Computed values

- wurtzite AlN, vacancy on the N sublattice paired with a Zn-on-Al substitution, lowest-energy configuration for each charge state: r2SCAN meta-GGA (remark: not checked against measurements) (2+/+) defect level above the top of the valence band 0.76 eV, dε(+2/+1)/dP, referenced to the VBM -30 meV/GPa, d[EC − ε(+2/+1)]/dP 72 meV/GPa
- SiO2 on InGaZnO4 (both amorphous), O atom (bonded to 1 Si at 1.67 Å and 2 In at 2.09 to 2.19 Å; 2.9 Å from the defect's centre; 1.2 Å into the amorphous InGaZnO4 from the interface) at an O vacancy with added F (charge +1; 1.3 Å into the amorphous InGaZnO4 from the interface) in a stack: PBEsol ΔSCF on HSE06 geometries (remark: atoms' shifts narrowly missed their lab check; one small model of the interface; includes a wider rearrangement of the stack) ΔEB(O 1s) relative to the same atom in the defect-free system 0.84 eV, O 1s ΔBE, initial-state part (with defect minus without, same atom) 0.82 eV, final-state (screening) contribution to the O 1s binding energy shift relative to the same atom in the defect-free structure 0.02 eV
- H⁺-consuming complexation of aqueous [Hf(OH)4(H2O)2] by HCO3⁻ yielding [Hf(CO3)(OH)2(H2O)3] and H2O, ligand, in any protonation state: carbonate: ωB97M-V/SMD//B3LYP-D4 with no outer waters and a literature proton hydration energy (remark: not checked against measurements, and ωB97M-V/SMD's mean absolute error on binding constants is 8.1 log units) logarithmic equilibrium constant log K at 25 °C 9.5, ΔrG° at 25 °C -54.2 kJ mol⁻¹
- α-Al2O3(0001) (hydroxylated, bridging OH: 15.3 nm⁻²), band of the symmetric Si-Cl stretch of Cl bonded to Si (mixed with the motion of the slab's own bonds; skeletal bend at Si bonded to three Cl and O; one mode per cell) at the reacting site after the step O-H* + SiCl4 → O-SiCl3* + HCl, cell area 1.4 nm²: GGA-PBEsol (remark: such values missed their lab check in r2SCAN+rVV10; the product may have lower forms; less sure, as it couples to atoms that were held) harmonic normal-mode frequency 428 cm⁻¹
- otherwise Cl-covered Si(001)-2×1, reaction GaCl3(g) → GaCl2* + Cl* (dissociative adsorption) at the two atoms of one dimer (bare Si and bare Si), 2.36 nm² cell: transition-state theory on HSE06-D3(BJ)//r2SCAN+rVV10 (remark: r2SCAN+rVV10 missed its lab check on barriers; the saddle may be that of another motion) log10 of the number of barrier crossings per second per free site from the gas at 1 Torr, 1000 °C 4.1, log10 of the rate constant in s⁻¹ from the adsorbed state at 400 °C 9.4, log10 of the rate constant in s⁻¹ from the adsorbed state at 600 °C 10.2, log10 of the rate constant in s⁻¹ from the adsorbed state at 800 °C 10.7, log10 of the rate constant in s⁻¹ from the adsorbed state at 1000 °C 11.1
- Ca-substituted wurtzite ZnO (8.33% cation-site substitution), (0001) film, εxx = εyy = -3%, single SQS cell (Zn44Ca4O48): r2SCAN+rVV10 average AIM (Bader) charge of Zn 1.28 e, average AIM (Bader) charge of Ca 1.53 e, average AIM (Bader) charge of O -1.30 e
- formation of Pt* and Cl* from PtCl* on the Si-terminated PtSi(011) slab (bulk lattice parameters b < a < c): optB88-vdW//rev-vdW-DF2 (remark: this method puts whole depositions too far uphill) ΔE of reaction with adsorbates at infinite separation -0.36 eV
- vapor-phase H2 addition to WOCl4 producing WH(OH)Cl4: transition-state theory with Eckart tunneling on ωB97M-V//ωB97X-D3(BJ) (remark: not checked against measurements; may be far slower at low pressure) common logarithm of the limiting high-pressure reaction probability per collision at 100 °C -30.4, common logarithm of the limiting high-pressure reaction probability per collision at 200 °C -24.9, common logarithm of the limiting high-pressure reaction probability per collision at 300 °C -21.2, common logarithm of the limiting high-pressure reaction probability per collision at 400 °C -18.6
- CuAu-I ordered InGaAs2 in P-4m2, No. 115, vacancy on the Ga sublattice, N↑ − N↓ equivalent to 0 μB at q = -1 and 1 μB at q = -2: r2SCAN meta-GGA (remark: the spin is unsure; may be a broken-symmetry spin state; depends on the cell's size) ΔQ (-1/-2) 2.98 amu^½ Å, largest atomic displacement between the -1 and -2 charge states 0.15 angstrom
- amorphous Ga-Zn-O with Ga:Zn = 1:5, O atom (bonded to 1 Ga and 2 Zn; 3.42 Å from the defect) at an O vacancy (charge +2; the missing O was bonded to 4 Zn; nearest metals Zn at 2.4 Å, Zn at 2.5 Å, Zn at 2.5 Å, Zn at 2.7 Å and Zn at 3.6 Å): LAK on r2SCAN geometries (remark: such values missed their lab check; a learned potential made the glass) ¹⁷O C_Q 4.48 MHz
- the gas-phase dissociation MoF2Cl2 → MoF2Cl + Cl: B2GP-PLYP-D3(BJ)//ωB97X-D3(BJ) (remark: not checked against measurements) bond dissociation energy D_0 3.36 eV
- O2 at the Se site of a free-standing CdI2-type (1T) HfSe2 monolayer: HSE06 hybrid DFT (remark: the same atoms are lower as another defect; an unsure charge correction; such values missed their lab check) (2+/0) defect level above the top of the valence band -0.21 eV, (2+/0) defect level below the bottom of the conduction band 1.57 eV, CTL (+2/0) w.r.t. vacuum -6.35 eV